orthorhombic GaInS$_2$ [No. 31] / DFT-LDA / volume: 20.3 Å³ per atom
monoclinic Ba$_2$N$_2$F [No. 15] / r2SCAN meta-GGA / volume: 19.8 Å³ per atom
MoRuRhSi [I4/mmm] / AM05 / energy of formation: -0.52 eV per atom
tetragonal Ga$_2$CuAgSe$_4$ [No. 121] / BEEF-vdW / theoretical band gap: 0.00 eV
SrRhSi6 [P4/mmm] / r2SCAN+SOC / volume: 17.2 Å³ per atom
triclinic BiSe$_2$S$_3$F [No. 1] / rVV10 / bulk modulus: 20 GPa
orthorhombic GaIn$_4$As$_5$ [No. 44], -3% uniaxial strain along [100] / PET-OMAD-S (machine-learned potential) / volume: 26.7 Å³ per atom
trigonal Ga$_2$B$_4$As$_3$Bi$_3$ [No. 156] / r2SCAN meta-GGA / lowest optical phonon at the zone centre (negative if imaginary): 40.45 cm⁻¹
cubic CdCuAgSc [No. 216], on the lattice of ScAgCuIn / vdW-DF-cx / density of states within about 0.2 eV of the Fermi level: 0.643 states/eV per atom / mean Fermi velocity: 5.012 10⁵ m/s
chalcopyrite silver aluminium telluride, +1.6% uniaxial strain along [110], other dimensions held / WC / theoretical smallest direct gap: 0.987 eV [measured: unstrained AgAlTe2 (chalcopyrite, I-42d): band gap = 2.35 eV]
tetragonal In$_2$ScYN$_4$ [No. 139], at 16 GPa / HSE06 hybrid DFT (remark: without LO-TO splitting) / top optical phonon: 567 cm⁻¹
tetragonal ZnMoNb$_2$ [No. 123], -2.25% uniaxial strain along [110], other dimensions held / rSCAN / density of states within about 0.2 eV of the Fermi level: 0.450 states/eV per atom
MgCdGa4O8 [F-43m] / DFT (PBEsol) / mean electron mass: 0.24 electron masses
tetragonal Ta$_2$TiZrGe$_2$ [No. 107] / HSE06 hybrid DFT / density of states within about 0.4 eV of the Fermi level: 0.408 states/eV per atom
hexagonal ZnSrOTe [No. 186] / PET-OMAD-S (machine-learned potential) / elastic constant C44: 21.58 GPa / Poisson's ratio (Hill average): 0.294 / longitudinal speed of sound in a polycrystal: 3.905 km/s / transverse speed of sound in a polycrystal: 2.108 km/s / elastic Debye temperature: 247.3 K
trigonal SrBaS$_2$O$_8$ [No. 164] / TASK / theoretical band gap: 7.92 eV
Ti2AgAl3 [Cmmm] / PET-OMat-S (machine-learned potential) / energy of formation: -0.34 eV per atom
rhombohedral Zn$_4$CdS$_5$ [No. 160] / DFT (PBEsol) / static permittivity: 9.2
CrAlH6 [R-3] / AK13 / mean electron mass: 0.79 electron masses
trigonal Sn$_3$Sb$_2$ [No. 164] / PET-MAD-S 1.6 (machine-learned potential) / energy of formation: 0.20 eV per atom
CsCl-type LaMg / DFT (PBEsol) / electron-phonon coupling constant λ: 0.498 / electrons' mean free path at 300 K: 3.792 nm
orthorhombic ZnY$_2$Si [No. 38] / DFT (PBEsol) / resistivity at 300 K: 71.3 μΩ cm
trigonal Sn$_2$GeSi$_9$ [No. 156], -1.2% uniaxial strain along [0001] / r2SCAN meta-GGA / mean transverse strain: 0.187 %
cubic V$_3$As [No. 223], on the lattice of V3P / MS1 (remark: doubtful: the average over energy may be far from the value at the Fermi level itself, and can even change the other way) / density of states within about 0.2 eV of the Fermi level: 0.462 states/eV per atom
tetragonal AlPt$_2$Mo [No. 123] / DFT (PBEsol) / bulk modulus: 250 GPa
VMoF6 [R-3], +0.75% uniaxial strain along [11-20] / MACE-MPA-0 (machine-learned potential) / energy relative to the unstrained cell: 0.109 meV/atom / uniaxial stress, positive in tension: 0.330 GPa
cubic MgInF$_3$ [No. 221] / DD-r2SCANH / theoretical smallest direct gap: 5.202 eV
Ge4S2SeTe [R3m] / r2SCAN meta-GGA (remark: doubtful: it includes the strain energy of another functional's geometry) / energy of formation: -0.08 eV per atom
tetragonal Ga$_2$PSb [No. 122] / r2SCAN+rVV10 / theoretical band gap: 1.21 eV
rhombohedral Al$_3$RuZr$_2$ [No. 166] / HISS / theoretical band gap: 0.00 eV
Zn2CdHgS3Se [Amm2], +2.25% biaxial strain in the (100) plane, other dimensions held / Stillinger-Weber (force field) (remark: without LO-TO splitting) / top optical phonon: 415 cm⁻¹
rhombohedral BiSeCl (bismuth selenochloride) [No. 160] / r2SCAN+D3(BJ) / lowest optical phonon at the zone centre (negative if imaginary): 96.08 cm⁻¹ / mean lattice thermal conductivity at 300 K: 2.763 W/(m K) / lattice thermal conductivity across the c axis at 300 K: 3.664 W/(m K) / lattice thermal conductivity along the c axis at 300 K: 0.959 W/(m K) / mean lattice thermal conductivity at 300 K with a single isotope of each element: 2.778 W/(m K)